Simulation summary

compound & case & theory & remark & segregation energy from a substitutional site in bulk NiAl (negative if bound) [eV] \\
\hline
Cl substituting for Al at the Σ5 (310)[001] symmetric tilt grain boundary in NiAl with the CsCl structure & substitutional at an Al site 0.5 Å from the GB plane, one solute per 0.78 nm² & r²SCAN & not checked against measurements; the solute relaxes over 1 Å off that site & -1.14 \\